Q: What does rev-vdW-DF2 give for CuC<sub>4</sub>N<sub>6</sub> in P4<sub>2</sub>/mnm, no. 136?
A: The net moment is 0.09 μB per atom.